Computed values

| compound | space group | functional | ρ_calc [g cm⁻³] | energy above the lowest-energy combination of other phases [meV/atom] |
|---|---|---|---|---|
| VNi3O5 | P-1, #2 | r²SCAN+U | 5.70 | 28 |